Computed values

Sr₂Ag₂IrO₆ (C2/m)
functional: r²SCAN
nearest neighbours (Ir–O): 1.89 Å
nearest neighbours (Ag–O): 2.07 Å
nearest neighbours (Sr–O): 2.49 Å

Hf₃Zr₂Sn (Cmmm)
functional: r²SCAN
nearest neighbours (Hf–Sn): 3.07 Å
nearest neighbours (Hf–Zr): 3.07 Å

Y3NiPd2 (P4/mmm)
functional: r²SCAN
nearest neighbours (Y–Ni): 2.95 Å
nearest neighbours (Y–Pd): 3.01 Å

YbMnF₆ (P1̄)
functional: r²SCAN+U
nearest neighbours (Mn–F): 1.87 Å
nearest neighbours (Yb–F): 2.10 Å

NaAgCu₂F₈ (I4̄)
functional: r²SCAN
nearest neighbours (Cu–F): 1.76 Å
nearest neighbours (Ag–F): 2.25 Å
nearest neighbours (Na–F): 2.32 Å

Y₂NiIr₃Ge₄ (P4̄m2)
functional: r²SCAN
nearest neighbours (Ir–Ge): 2.42 Å
nearest neighbours (Ni–Ge): 2.45 Å
nearest neighbours (Y–Ir): 3.16 Å

β-quartz beryllium fluoride
functional: r²SCAN
nearest neighbours (Be–F): 1.54 Å

ScPd₅Ag₂ (I4/mmm)
functional: r²SCAN
nearest neighbours (Pd–Pd): 2.78 Å
nearest neighbours (Sc–Pd): 2.78 Å
nearest neighbours (Pd–Ag): 2.83 Å

Sr₄PbO₆ (R3̄c)
functional: r²SCAN
nearest neighbours (Pb–O): 2.20 Å
nearest neighbours (Sr–O): 2.50 Å

La₂Ni₄Ge₃Sb (P4̄m2)
functional: r²SCAN
nearest neighbours (Ni–Ge): 2.43 Å
nearest neighbours (Ni–Sb): 2.50 Å
nearest neighbours (La–Ni): 3.16 Å

BaPdPtBi₂ (P2₁/m)
functional: r²SCAN+rVV10
nearest neighbours (Pt–Bi): 2.77 Å
nearest neighbours (Pd–Bi): 2.78 Å
nearest neighbours (Ba–Pt): 3.26 Å

ordered Ba₀.₂₅Sr₀.₇₅Zn₂ (P3m1)
functional: r²SCAN
nearest neighbours (Zn–Zn): 2.66 Å
nearest neighbours (Sr–Zn): 3.25 Å
nearest neighbours (Ba–Zn): 3.31 Å